| Formula | Case | Theory | Bond length r(O–B) in the defect centre [Å] |
|---|---|---|---|
| 4H-carborundum | defect pair of a B dopant on a Si site and interstitial O, 4H polytype, charge state 0, C1 symmetry, close to Cs | PBEsol at r2SCAN's lattice | 1.391 |